{"compound": "La3Si3Cl2", "space_group": "C2/m", "system": "conduction electrons", "method": "HSE06+SOC", "Seebeck coefficient α for a doping density of 1e+18/cm³ at 600 K [μV K⁻¹]": -10, "Seebeck coefficient α for a doping density of 1e+20/cm³ at 600 K [μV K⁻¹]": -9}